DFT results

DFT-PBE run on Li5Nb4O8 [F-43m, #216] finished: crystal density = 5.461 g/cc
DFT-PBEsol run on Na2YTe2F [Cmmm, #65] finished: atomic volume = 27.8 A^3/atom
DFT-PBEsol run on PdNi7 [C2/m, #12] finished: net magnetic moment μ = 0.60 μ_B/atom
DFT-PBEsol run on LuRuB [P-62m, #189], under biaxial strain of -2% in the (0001) plane finished: average in-plane stress (tensile positive) = -5.717 GPa
DFT-PBEsol run on ScTaP2 [P63/mmc, #194] finished: crystal density = 7.201 g/cc, mean NN distance = 2.535 Å, unit cell dimension a = 3.537 Å, c = 12.25 Å, avg. NN distance at the P site (6 neighbors) = 2.553 Å
GW (G₀W₀@PBE) run on SiGe [Pm, #6], uniaxially strained by -3% along [001] (remark: doubtful: the step to a band edge, which was taken from another method's bands, may not hold here) finished: computed minimum direct energy gap = 0.607 eV
AM05 run on NaBBr4 [Cmcm, #63] (remark: doubtful: it includes the strain energy of another functional's geometry) finished: heat of formation = -0.89 eV/atom
RPBE run on TiTaRuAl [Pmmm, #47] (remark: doubtful: it relaxed to a cell whose proportions differ from the given one's by over 8%) finished: mean density of states in a window of roughly ±0.2 eV centred on E_F = 0.866 states/eV per atom, Fermi-surface average of v_F = 3.526 10⁵ m/s